1. tetragonal Au1 Nb1 in P4/mmm, ε_biax = +1% in the (001) plane: v2-sregTM computed band gap 0.00 eV